Calculated properties

polar orthorhombic (Pca21) Hf0.5Zr0.5O2 with Mg on 6.25% of the cation sites and Nb on 12.5% of the cation sites, stress-free, one quasi-random Hf13Zr13Nb4Mg2O64 cell, single domain, axis 1 the long one and 3 along the polarization as counted from fluorite
functional: r2SCAN+rVV10
clamped-ion piezoelectric constant e33: 0.62 C/m²
internal-strain part of the piezoelectric constant e33: -2.19 C/m²
clamped-ion elastic constant C33: 438 GPa